First-principles data

Calculations on a Hf substitutional on Ti (Hf$_\text{Ti}$) in D019 Ti$_3$In (P6$_3$/mmc) (1 in 18) with r2SCAN meta-GGA yield a length of lattice vector a of 5.924 Å, a unit-cell edge length c of 4.792 Å, an avg. dopant–NN distance (12 neighbors) of 2.979 Å and a volume change per atom of 1.159 %.
Calculations on ordered Ta$_{0.5}$Nb$_{0.5}$O$_2$ (I4$_1$) with HSE06 hybrid DFT yield a length of lattice vector a of 9.695 Å and a unit-cell edge length c of 5.946 Å.
With r2SCAN meta-GGA, we obtain for Cu8In3Sn (P3m1) a length of lattice vector a of 5.033 Å and a unit-cell edge length c of 8.118 Å.
With HSE06 hybrid DFT, we obtain for a Cl substitutional on F (Cl$_\text{F}$) (next to 6 K) in FrK$_2$F$_3$ (P-3m1) (8.33% Cl) a length of lattice vector a of 4.067 Å, a unit-cell edge length c of 9.993 Å, an avg. dopant–NN distance (6 neighbors) of 2.967 Å and a volume change per atom of 5.247 %.
Calculations on an I substitutional on Se (I$_\text{Se}$) (2-fold site) in a sheet of SbGaSe$_2$Te (1 in 8) with DFT (PBEsol) yield a length of lattice vector a of 3.978 Å, a b-axis length of 6.968 Å, a thickness between the outermost atoms of 6.878 Å, an avg. dopant–NN distance (2 neighbors) of 2.989 Å and a relative variation of the area per atom of 1.940 %.
With DFT (PBEsol), we obtain for Mn substituting for Al in Ta2AlC MAX phase (P63/mmc) (12.5% Mn) a length of lattice vector a of 3.067 Å, a unit-cell edge length c of 13.87 Å, an avg. dopant–NN distance (12 neighbors) of 2.954 Å and a volume change per atom of 0.094 %.
With r2SCAN meta-GGA, we obtain for a Ga substitutional on Mg (Ga$_\text{Mg}$) (site 2 of 5) in Mg$_{14}$InSn (P4/mmm) (1 in 28) a length of lattice vector a of 6.310 Å, a unit-cell edge length c of 8.933 Å, an avg. dopant–NN distance (12 neighbors) of 3.121 Å and a volume change per atom of -1.379 %.
With r2SCAN meta-GGA, we obtain for an Al substitutional on In (Al$_\text{In}$) (10-fold site) in Zn$_2$In$_3$ (P6$_3$/mmc) (1 in 18) a length of lattice vector a of 4.478 Å, a unit-cell edge length c of 12.78 Å, an avg. dopant–NN distance (10 neighbors) of 3.042 Å and a volume change per atom of -1.284 %.
Calculations on Pb3CdSeTe3 (Pmmm) with r2SCAN meta-GGA yield a length of lattice vector a of 4.453 Å, a b-axis length of 6.389 Å and a unit-cell edge length c of 8.938 Å.
With r2SCAN meta-GGA, we obtain for a Zn substitutional on Ga (Zn$_\text{Ga}$) in MgIn$_9$Ga$_2$ (P4/mmm) (1 in 4) (remark: doubtful: the k-mesh, or the interpolation on it, may be too coarse) a length of lattice vector a of 4.560 Å and a unit-cell edge length c of 13.93 Å.
With r2SCAN meta-GGA, we obtain for Cl substituting for Te (site 2 of 4) in Cd3STe2 (P1) (1 in 8) a length of lattice vector a of 4.482 Å, a b-axis length of 7.718 Å, a unit-cell edge length c of 11.80 Å, an avg. dopant–NN distance (4 neighbors) of 2.833 Å and a volume change per atom of -0.254 %.
With r2SCAN meta-GGA, we obtain for Au substituting for Cu (site 1 of 2) in Cu3AsS4 (I-42m) (1 in 12) a length of lattice vector a of 5.310 Å, a unit-cell edge length c of 10.46 Å, an avg. dopant–NN distance (4 neighbors) of 2.458 Å and a volume change per atom of 1.708 %.
Calculations on a (100) film of Zr2Ge (about 8 Å thick) with DFT (PBEsol) yield a length of lattice vector a of 3.898 Å, a b-axis length of 15.33 Å, an average nearest-neighbor distance of 2.775 Å and a thickness between the outermost atoms of 6.469 Å.
With r2SCAN meta-GGA, we obtain for a sheet of Hf2PtS3Se3 a length of lattice vector a of 3.679 Å, a b-axis length of 18.52 Å and a thickness between the outermost atoms of 3.332 Å.
With r2SCAN meta-GGA, we obtain for ordered In$_{0.5}$Al$_{0.5}$N (Pmn2$_1$) a length of lattice vector a of 3.290 Å, a b-axis length of 11.57 Å and a unit-cell edge length c of 5.370 Å.
Calculations on a Zn substitutional on Pt (Zn$_\text{Pt}$) (next to 4 Co and 8 Pt) in CoPt$_3$ (Pmmm) (16.7% Zn) with r2SCAN meta-GGA yield a length of lattice vector a of 2.712 Å, an avg. dopant–NN distance (12 neighbors) of 2.709 Å and a volume change per atom of -1.692 %.
Calculations on MgCuP (P-62m) with r2SCAN meta-GGA yield a length of lattice vector a of 6.315 Å, a unit-cell edge length c of 3.800 Å, a crystallographic density D$_x$ of 4.511 g/cm³, an average nearest-neighbor distance of 2.479 Å and a minimum interatomic distance of 2.408 Å.
Calculations on a Pb substitutional on Ge (Pb$_\text{Ge}$) in kesterite-type Cu$_2$ZnGeTe$_4$ (1 in 4) with r2SCAN meta-GGA yield a length of lattice vector a of 6.065 Å, a unit-cell edge length c of 12.07 Å, an avg. dopant–NN distance (4 neighbors) of 2.890 Å and a volume change per atom of 2.075 %.
Calculations on Ti2TaC2N (P-3m1) with r2SCAN meta-GGA yield a length of lattice vector a of 3.081 Å, a unit-cell edge length c of 7.525 Å, a crystallographic density D$_x$ of 8.448 g/cm³, an average nearest-neighbor distance of 2.162 Å and a minimum interatomic distance of 2.148 Å.
Calculations on an O substitutional on Cl (O$_\text{Cl}$) in cubic TlMnCl$_3$ (1 in 18) with HSE06 hybrid DFT yield a length of lattice vector a of 5.012 Å, an avg. dopant–NN distance (2 neighbors) of 1.834 Å and a volume change per atom of -2.395 %.
With DFT (PBEsol), we obtain for an I substitutional on Se (I$_\text{Se}$) (site 1 of 2) in ordered PbS$_{0.625}$Se$_{0.375}$ (P-1) (1 in 6) a length of lattice vector a of 4.240 Å, a b-axis length of 9.494 Å, a unit-cell edge length c of 11.25 Å, an avg. dopant–NN distance (6 neighbors) of 3.255 Å and a volume change per atom of 1.572 %.
With DFT (PBEsol), we obtain for BiTeS (C2/m) a length of lattice vector a of 14.78 Å, a b-axis length of 4.262 Å, a crystallographic density D$_x$ of 6.916 g/cm³, a lattice angle β of the conventional cell of 93.26 ° and a minimum interatomic distance of 2.691 Å.
With r2SCAN meta-GGA, we obtain for HgZn$_2$S$_3$ (R3) a length of lattice vector a of 6.787 Å and a unit-cell edge length c of 19.44 Å.
With r2SCAN meta-GGA, we obtain for Zr$_2$Ni$_4$GaSb (C2/m) a length of lattice vector a of 7.159 Å, a b-axis length of 4.133 Å, a unit-cell edge length c of 8.178 Å, a crystallographic density D$_x$ of 8.354 g/cm³, an average nearest-neighbor distance of 2.531 Å and a mean nearest-neighbour (NN) distance of gallium for a coordination number of 6 of 2.476 Å.
With r2SCAN meta-GGA, we obtain for La$_2$PdAgGe$_2$ (P-6m2) a length of lattice vector a of 4.420 Å and a unit-cell edge length c of 8.434 Å.
Calculations on Bi2Si3O9 (P63/m) with DFT (PBEsol) yield a length of lattice vector a of 6.804 Å and a unit-cell edge length c of 9.593 Å.
With r2SCAN meta-GGA, we obtain for NbW$_2$Mo (Immm) a length of lattice vector a of 3.187 Å, a b-axis length of 4.498 Å, a unit-cell edge length c of 9.082 Å, a crystallographic density D$_x$ of 14.20 g/cm³, an average nearest-neighbor distance of 2.751 Å and a mean nearest-neighbour (NN) distance of molybdenum for a coordination number of 8 of 2.752 Å.
Calculations on an As substitutional on Se (As$_\text{Se}$) (4-fold site) in LaSe$_2$ (C2/m) (1 in 20) with DFT (PBEsol) yield a length of lattice vector a of 7.205 Å, a b-axis length of 13.68 Å, a unit-cell edge length c of 4.279 Å, an avg. dopant–NN distance (4 neighbors) of 2.996 Å and a volume change per atom of -0.085 %.
With r2SCAN meta-GGA, we obtain for Sr$_3$Cu$_4$Al$_2$ (C2/m) a length of lattice vector a of 11.24 Å, a b-axis length of 4.346 Å and a unit-cell edge length c of 8.600 Å.
Calculations on CrAs2 (Pnn2) with DFT (PBEsol) yield a length of lattice vector a of 5.383 Å, a b-axis length of 6.253 Å and a unit-cell edge length c of 2.982 Å.
Calculations on Ga$_6$Al$_2$P$_3$As$_5$ (Pm) with r2SCAN meta-GGA yield a length of lattice vector a of 7.908 Å, a b-axis length of 3.953 Å and a unit-cell edge length c of 11.17 Å.
With r2SCAN meta-GGA, we obtain for a Pd substitutional on Pt (Pd$_\text{Pt}$) in Pt$_2$NiCu$_3$ (C2/m) (1 in 12) a length of lattice vector a of 8.611 Å, a b-axis length of 2.674 Å, a unit-cell edge length c of 7.247 Å, an avg. dopant–NN distance (12 neighbors) of 2.640 Å and a volume change per atom of -0.121 %.